Relaxed structures from a DFT study of these cases:
- a 2-atom Nb cluster on Ta(110)
- a single Nb adatom on Ta(110)
- a 3-atom Nb cluster on Ta(110)
- a 4-atom Nb cluster on Ta(110)
- a 5-atom Nb cluster on Ta(110)
- a 6-atom Nb cluster on Ta(110)

They can include metastable forms and reference structures, such as a clean host or a free molecule. Learned potentials proposed many of the starting structures, and made any amorphous part.

A slab (Nb6Ta96), relaxed in RPBE with the first 48 atoms held:
102
Lattice="11.5673 -8.1793 0 7.7115 10.9058 0 0 0 25.8483" pbc="T T F"
Ta 7.712 -5.453 2.027
Ta 10.603 -5.452 2.027
Ta 3.856 -2.727 2.027
Ta 6.748 -2.727 2.027
Ta 9.64 -2.727 2.027
Ta 12.531 -2.727 2.027
Ta 0 0 2.027
Ta 2.892 0 2.027
Ta 5.784 0 2.027
Ta 8.676 0 2.027
Ta 11.567 0 2.027
Ta 14.459 0 2.027
Ta 1.928 2.727 2.027
Ta 4.82 2.727 2.027
Ta 7.712 2.727 2.027
Ta 10.603 2.727 2.027
Ta 13.495 2.727 2.027
Ta 16.387 2.727 2.027
Ta 3.856 5.452 2.027
Ta 6.748 5.452 2.027
Ta 9.64 5.452 2.027
Ta 12.531 5.452 2.027
Ta 5.784 8.179 2.027
Ta 8.676 8.179 2.027
Ta 9.64 -6.816 4.388
Ta 5.784 -4.09 4.388
Ta 8.676 -4.09 4.388
Ta 11.567 -4.09 4.388
Ta 1.928 -1.363 4.388
Ta 4.82 -1.363 4.388
Ta 7.712 -1.363 4.388
Ta 10.603 -1.363 4.388
Ta 13.495 -1.363 4.388
Ta 0.964 1.363 4.388
Ta 3.856 1.363 4.388
Ta 6.748 1.363 4.388
Ta 9.64 1.363 4.388
Ta 12.531 1.363 4.388
Ta 15.423 1.363 4.388
Ta 2.892 4.09 4.388
Ta 5.784 4.09 4.388
Ta 8.676 4.09 4.388
Ta 11.567 4.09 4.388
Ta 14.459 4.09 4.388
Ta 4.82 6.816 4.388
Ta 7.712 6.816 4.388
Ta 10.603 6.816 4.388
Ta 6.748 9.542 4.388
Ta 10.612 -5.484 6.712
Ta 6.716 -2.729 6.712
Ta 9.647 -2.715 6.684
Ta 12.551 -2.714 6.705
Ta 5.765 0.02 6.748
Ta 8.681 0.023 6.705
Ta 11.587 0.028 6.724
Ta 14.476 0.014 6.724
Ta 1.953 2.715 6.748
Ta 7.696 2.725 6.744
Ta 10.611 2.747 6.724
Ta 13.487 2.715 6.728
Ta 16.395 2.701 6.728
Ta 3.86 5.438 6.745
Ta 6.745 5.45 6.726
Ta 15.416 5.443 6.691
Ta 9.632 5.456 6.734
Ta 12.504 5.451 6.728
Ta 5.788 8.173 6.734
Ta 8.677 8.181 6.735
Ta 3.846 -2.721 6.761
Ta 0.008 -0.007 6.761
Ta 2.89 -0.002 6.782
Ta 4.82 2.726 6.785
Ta 8.667 -4.101 8.991
Ta 11.562 -4.115 8.96
Ta 7.689 -1.377 8.959
Ta 4.781 -1.343 9.049
Ta 13.575 -1.328 9.005
Ta 0.996 1.334 9.049
Ta 15.469 1.326 9.039
Ta 9.646 1.451 9.005
Ta 5.795 4.106 9.038
Ta 8.64 4.121 9.019
Ta 11.517 4.121 9.039
Ta 14.434 4.053 8.995
Ta 4.861 6.794 9.019
Ta 7.704 6.805 8.996
Ta 10.555 6.826 9.026
Ta 6.773 9.499 9.026
Ta 9.629 9.528 9.044
Ta 10.664 -1.278 9.142
Ta 3.854 1.361 9.081
Ta 6.74 1.378 9.072
Ta 12.54 1.375 9.051
Ta 2.909 4.087 9.072
Ta 17.317 4.052 9.093
Ta 13.471 6.772 9.093
Nb 12.369 -2.718 11.011
Nb 8.737 -0.15 11.011
Nb 7.725 -5.436 11.088
Nb 10.59 -5.32 11.12
Nb 6.877 -2.695 11.12
Nb 9.588 -2.799 11.26

A slab (Nb6Ta96), relaxed in PBEsol with the first 48 atoms held:
102
Lattice="11.3674 -8.038 0 7.5783 10.7173 0 0 0 25.4016" pbc="T T F"
Ta 7.579 -5.358 1.992
Ta 10.42 -5.358 1.992
Ta 3.789 -2.68 1.992
Ta 6.631 -2.68 1.992
Ta 9.473 -2.68 1.992
Ta 12.314 -2.68 1.992
Ta 0 0 1.992
Ta 2.842 0 1.992
Ta 5.684 0 1.992
Ta 8.526 0 1.992
Ta 11.367 0 1.992
Ta 14.209 0 1.992
Ta 1.895 2.68 1.992
Ta 4.737 2.68 1.992
Ta 7.579 2.68 1.992
Ta 10.42 2.68 1.992
Ta 13.262 2.68 1.992
Ta 16.104 2.68 1.992
Ta 3.789 5.358 1.992
Ta 6.631 5.358 1.992
Ta 9.473 5.358 1.992
Ta 12.314 5.358 1.992
Ta 5.684 8.038 1.992
Ta 8.526 8.038 1.992
Ta 9.473 -6.698 4.312
Ta 5.684 -4.019 4.312
Ta 8.526 -4.019 4.312
Ta 11.367 -4.019 4.312
Ta 1.895 -1.34 4.312
Ta 4.737 -1.34 4.312
Ta 7.579 -1.34 4.312
Ta 10.42 -1.34 4.312
Ta 13.262 -1.34 4.312
Ta 0.947 1.34 4.312
Ta 3.789 1.34 4.312
Ta 6.631 1.34 4.312
Ta 9.473 1.34 4.312
Ta 12.314 1.34 4.312
Ta 15.156 1.34 4.312
Ta 2.842 4.019 4.312
Ta 5.684 4.019 4.312
Ta 8.526 4.019 4.312
Ta 11.367 4.019 4.312
Ta 14.209 4.019 4.312
Ta 4.737 6.698 4.312
Ta 7.579 6.698 4.312
Ta 10.42 6.698 4.312
Ta 6.631 9.378 4.312
Ta 10.434 -5.394 6.594
Ta 3.779 -2.671 6.644
Ta 6.594 -2.678 6.594
Ta 9.48 -2.669 6.56
Ta 12.336 -2.671 6.588
Ta 0.011 -0.007 6.645
Ta 5.659 0.024 6.629
Ta 8.527 0.023 6.588
Ta 11.386 0.026 6.604
Ta 14.226 0.013 6.609
Ta 1.926 2.664 6.629
Ta 7.56 2.678 6.625
Ta 10.427 2.699 6.609
Ta 13.255 2.67 6.613
Ta 16.115 2.655 6.611
Ta 3.794 5.341 6.625
Ta 15.15 5.349 6.573
Ta 6.63 5.357 6.607
Ta 9.465 5.36 6.616
Ta 12.288 5.361 6.612
Ta 5.688 8.031 6.616
Ta 8.527 8.04 6.615
Ta 2.839 -0.004 6.664
Ta 4.737 2.681 6.668
Ta 8.521 -4.026 8.819
Ta 11.364 -4.046 8.792
Ta 7.554 -1.352 8.791
Ta 14.184 3.984 8.848
Ta 7.572 6.689 8.849
Ta 4.695 -1.313 8.903
Ta 13.344 -1.305 8.855
Ta 0.987 1.309 8.903
Ta 3.786 1.336 8.936
Ta 15.204 1.305 8.89
Ta 6.615 1.357 8.923
Ta 9.479 1.428 8.856
Ta 12.322 1.35 8.905
Ta 2.864 4.009 8.923
Ta 5.697 4.038 8.89
Ta 8.486 4.05 8.87
Ta 17.022 3.978 8.935
Ta 11.319 4.052 8.89
Ta 4.778 6.672 8.869
Ta 10.369 6.711 8.877
Ta 13.234 6.658 8.935
Ta 6.66 9.333 8.877
Ta 9.461 9.36 8.898
Ta 10.478 -1.258 8.966
Nb 12.156 -2.68 10.814
Nb 8.577 -0.149 10.814
Nb 7.599 -5.331 10.891
Nb 10.41 -5.223 10.925
Nb 6.763 -2.643 10.924
Nb 9.427 -2.743 11.058

A slab (Nb6Ta96), relaxed in RPBE with the first 48 atoms held:
102
Lattice="11.5673 -8.1793 0 7.7115 10.9058 0 0 0 25.8483" pbc="T T F"
Ta 7.712 -5.453 2.027
Ta 10.603 -5.452 2.027
Ta 3.856 -2.727 2.027
Ta 6.748 -2.727 2.027
Ta 9.64 -2.727 2.027
Ta 12.531 -2.727 2.027
Ta 0 0 2.027
Ta 2.892 0 2.027
Ta 5.784 0 2.027
Ta 8.676 0 2.027
Ta 11.567 0 2.027
Ta 14.459 0 2.027
Ta 1.928 2.727 2.027
Ta 4.82 2.727 2.027
Ta 7.712 2.727 2.027
Ta 10.603 2.727 2.027
Ta 13.495 2.727 2.027
Ta 16.387 2.727 2.027
Ta 3.856 5.452 2.027
Ta 6.748 5.452 2.027
Ta 9.64 5.452 2.027
Ta 12.531 5.452 2.027
Ta 5.784 8.179 2.027
Ta 8.676 8.179 2.027
Ta 9.64 -6.816 4.388
Ta 5.784 -4.09 4.388
Ta 8.676 -4.09 4.388
Ta 11.567 -4.09 4.388
Ta 1.928 -1.363 4.388
Ta 4.82 -1.363 4.388
Ta 7.712 -1.363 4.388
Ta 10.603 -1.363 4.388
Ta 13.495 -1.363 4.388
Ta 0.964 1.363 4.388
Ta 3.856 1.363 4.388
Ta 6.748 1.363 4.388
Ta 9.64 1.363 4.388
Ta 12.531 1.363 4.388
Ta 15.423 1.363 4.388
Ta 2.892 4.09 4.388
Ta 5.784 4.09 4.388
Ta 8.676 4.09 4.388
Ta 11.567 4.09 4.388
Ta 14.459 4.09 4.388
Ta 4.82 6.816 4.388
Ta 7.712 6.816 4.388
Ta 10.603 6.816 4.388
Ta 6.748 9.542 4.388
Ta 7.713 -5.443 6.75
Ta 10.621 -5.428 6.709
Ta 3.86 -2.72 6.735
Ta 6.746 -2.729 6.73
Ta 9.636 -2.725 6.738
Ta 12.516 -2.747 6.7
Ta 0.009 0.004 6.75
Ta 2.89 -0.003 6.73
Ta 5.784 0.001 6.716
Ta 8.671 0.005 6.733
Ta 11.544 -0.029 6.718
Ta 14.465 0.008 6.727
Ta 1.931 2.724 6.738
Ta 4.826 2.723 6.733
Ta 7.713 2.729 6.74
Ta 10.599 2.744 6.746
Ta 13.498 2.738 6.706
Ta 16.362 2.691 6.731
Ta 3.836 5.421 6.718
Ta 6.765 5.455 6.746
Ta 5.794 8.186 6.706
Ta 9.649 5.466 6.772
Ta 12.538 5.468 6.751
Ta 8.688 8.191 6.751
Ta 9.665 -6.78 8.928
Ta 5.768 -4.056 9.026
Ta 8.663 -4.056 9.03
Ta 11.611 -4.028 9.005
Ta 1.965 -1.367 9.026
Ta 7.709 -1.383 9.001
Ta 13.485 -1.378 9.026
Ta 4.837 -1.339 8.984
Ta 10.546 -1.325 9.041
Ta 6.737 1.349 8.992
Ta 0.999 1.363 9.03
Ta 3.838 1.354 9.001
Ta 9.577 1.391 9.024
Ta 12.418 1.428 8.953
Ta 2.946 4.048 9.04
Ta 5.831 4.04 9.024
Ta 8.67 4.082 9.035
Ta 11.548 4.177 9.045
Ta 4.918 6.731 8.953
Ta 7.801 6.827 9.044
Ta 10.628 6.851 9.044
Ta 18.324 1.394 9.085
Ta 14.485 4.108 9.085
Ta 15.287 1.171 9.313
Nb 16.512 2.903 11.112
Nb 13.473 2.799 11.159
Nb 5.859 8.183 11.159
Nb 15.123 -1.401 11.289
Nb 12.917 0.159 11.289
Nb 15.225 1.085 12.392

A slab (Nb6Ta96), relaxed in PBEsol with the first 48 atoms held:
102
Lattice="11.3674 -8.038 0 7.5783 10.7173 0 0 0 25.4016" pbc="T T F"
Ta 7.579 -5.358 1.992
Ta 10.42 -5.358 1.992
Ta 3.789 -2.68 1.992
Ta 6.631 -2.68 1.992
Ta 9.473 -2.68 1.992
Ta 12.314 -2.68 1.992
Ta 0 0 1.992
Ta 2.842 0 1.992
Ta 5.684 0 1.992
Ta 8.526 0 1.992
Ta 11.367 0 1.992
Ta 14.209 0 1.992
Ta 1.895 2.68 1.992
Ta 4.737 2.68 1.992
Ta 7.579 2.68 1.992
Ta 10.42 2.68 1.992
Ta 13.262 2.68 1.992
Ta 16.104 2.68 1.992
Ta 3.789 5.358 1.992
Ta 6.631 5.358 1.992
Ta 9.473 5.358 1.992
Ta 12.314 5.358 1.992
Ta 5.684 8.038 1.992
Ta 8.526 8.038 1.992
Ta 9.473 -6.698 4.312
Ta 5.684 -4.019 4.312
Ta 8.526 -4.019 4.312
Ta 11.367 -4.019 4.312
Ta 1.895 -1.34 4.312
Ta 4.737 -1.34 4.312
Ta 7.579 -1.34 4.312
Ta 10.42 -1.34 4.312
Ta 13.262 -1.34 4.312
Ta 0.947 1.34 4.312
Ta 3.789 1.34 4.312
Ta 6.631 1.34 4.312
Ta 9.473 1.34 4.312
Ta 12.314 1.34 4.312
Ta 15.156 1.34 4.312
Ta 2.842 4.019 4.312
Ta 5.684 4.019 4.312
Ta 8.526 4.019 4.312
Ta 11.367 4.019 4.312
Ta 14.209 4.019 4.312
Ta 4.737 6.698 4.312
Ta 7.579 6.698 4.312
Ta 10.42 6.698 4.312
Ta 6.631 9.378 4.312
Ta 7.573 -5.348 6.63
Ta 10.433 -5.34 6.59
Ta 3.794 -2.673 6.617
Ta 6.629 -2.679 6.612
Ta 9.47 -2.678 6.618
Ta 12.3 -2.7 6.58
Ta 0.012 -0.001 6.63
Ta 2.843 -0.002 6.612
Ta 5.686 0.004 6.599
Ta 8.523 0.008 6.614
Ta 11.345 -0.026 6.601
Ta 14.215 0.008 6.609
Ta 16.079 2.644 6.616
Ta 1.897 2.677 6.618
Ta 4.745 2.679 6.614
Ta 7.58 2.682 6.622
Ta 10.413 2.7 6.626
Ta 13.263 2.694 6.589
Ta 3.772 5.329 6.601
Ta 6.653 5.359 6.626
Ta 12.317 5.374 6.635
Ta 5.697 8.044 6.589
Ta 8.539 8.045 6.634
Ta 9.482 5.372 6.655
Ta 9.5 -6.66 8.776
Ta 4.756 -1.311 8.835
Ta 6.625 1.331 8.847
Ta 12.2 1.409 8.786
Ta 4.84 6.613 8.786
Ta 5.666 -3.979 8.877
Ta 8.511 -3.987 8.878
Ta 11.406 -3.965 8.855
Ta 7.579 -1.354 8.851
Ta 13.246 -1.362 8.86
Ta 1.938 -1.343 8.877
Ta 10.364 -1.306 8.89
Ta 0.982 1.336 8.878
Ta 3.776 1.335 8.851
Ta 9.413 1.367 8.88
Ta 18.018 1.371 8.928
Ta 2.892 3.977 8.891
Ta 5.73 3.972 8.879
Ta 8.519 4.009 8.89
Ta 14.232 4.048 8.928
Ta 11.34 4.109 8.898
Ta 7.673 6.702 8.898
Ta 10.445 6.733 8.899
Ta 15.027 1.157 9.133
Nb 16.23 2.858 10.92
Nb 13.242 2.757 10.955
Nb 5.763 8.045 10.955
Nb 14.86 -1.383 11.071
Nb 12.688 0.153 11.071
Nb 14.968 1.074 12.165
